Simulation summary

Crystal & Space group & Case & Method & Remark & Result \\
\hline
gas-phase dissociative electron attachment e⁻ + Hf(NH2)2(NMe2) → Hf(NH2)(NMe2)⁻ + NH2 & - & - & PBE0-D3(BJ)//ωB97X-D3(BJ) & not checked against measurements & 0 K thermochemical threshold energy 4.18 eV \\
gaseous POBr3 & - & name: tribromooxophosphorus & binary-encounter-Bethe (BEB) theory on Hartree-Fock orbitals with an ωB97M-V threshold & not checked against measurements & maximum of the total ionization cross section σ_ion(E) for electron collisions 14.3 Å²; electron energy at which the ionization cross section peaks 72 eV \\
Pt segregated to the coincidence interface between Cu(111) and Ru(0001) & - & interfacial solute density of one atom per 0.72 nm², 13:12 surface cells in coincidence at 16.1°, ruthenium layer strained by -2.7% and -2.7% & r2SCAN & this method missed its lab check; an idealized interface, with no sites tried inside the Ru; the conductor would break within itself first & Rice-Wang embrittlement energy per solute atom, signed negative for embrittlers and positive for cohesion enhancers, solute ending up on the Ru fracture surface 1.09 eV; change in work of separation per unit area (solute on the Ru fracture surface) 0.24 J/m2 \\
gaseous SnCl(NMe2)⁺ & - & doublet, cation of: chloro(dimethylamido)tin & ωB97X-D3(BJ) & a structure keeps a stray imaginary mode & zero-point energy 2.209 eV \\
one Na atom on free-standing monolayer 1H-WS2 with two neighbouring S vacancies in the upper face & - & where it lands from below & r²SCAN+rVV10 & this method missed its lab check & Δz from the sheet mid-plane (positive upward) -3.62 Å \\
Pca21-phase HfO₂ with Zr on 75% of cation sites, the Zr dopants taking adjacent cation planes normal to the polar phase's c axis in succession & - & unstressed Zr₂₄Hf₈O₆₄ supercell, single-domain, long axis labelled 1, positive 3 along the polarization relative to the fluorite parent phase & r²SCAN+rVV10 & not checked against measurements & piezoelectric coefficient d33 -2.5 pm/V; piezoelectric coefficient d31 -2.4 pm/V; piezoelectric coefficient d32 -2.7 pm/V; piezoelectric coefficient d15 -2.7 pm/V; piezoelectric coefficient d24 7.8 pm/V; piezoelectric strain coefficient d33,f of a laterally clamped film, along c -4.13 pm/V \\
bulk MnCl2 & R-3m & etch reaction MnCl2(s) + 2 Hhfac(g) → Mn(hfac)2(g) + 2 HCl(g) & RPBE//r²SCAN+rVV10 & only r2SCAN+rVV10 has a lab check's verdict & net reaction energy per atom removed 0.82 eV \\
reaction Ti(Cp)* → Ti* + (Cp)* on Al-terminated γ-TiAl(110) & - & - & r²SCAN+rVV10//rev-vdW-DF2 & this method puts whole depositions too far uphill; the energy of spin polarization is rev-vdW-DF2's; the slab's lower magnetic state isn't used & reaction energy E_rxn, non-interacting separate adsorbates 2.33 eV \\